First-principles data

Fe7Pb (I4/mmm) was studied in r2SCAN meta-GGA, where its magnetization M equals 2.2 μB/atom. Ti3VC4 (Cmmm) was studied in GFN1-xTB (tight binding), where its bulk modulus K equals 262 GPa. VZnCd2Pb3 (C2/m) (on the lattice of VZnCd2Ga3) was studied in GGA-PBEsol, where its magnetization M equals 0.2 μB/atom. AgCu2GaTe4 (Fmm2) was studied in MS-PBEl, where its DOS near EF (about ±0.4 eV) equals 0.556 states/eV per atom. Within rigid-ion Morse (force field), Ba3SrGe2O8 (Amm2) is found to have a cell volume per atom of 14 Å³/atom. Cd2Zn3S4Te (R3m) was studied in PET-OMAD-S (machine-learned potential) (remark: without LO-TO splitting), where its highest phonon wavenumber at q = 0 (without LO–TO splitting) equals 330 cm-1. KIrS2 (P-3m1) was studied in r2SCAN meta-GGA, where its cell volume per atom equals 20 Å³/atom. Within HSE06 hybrid DFT, Hf4Zr2FeAs2 (Amm2) ([010] axis strained uniaxially by -1%) is found to have a cell volume per atom of 19 Å³/atom.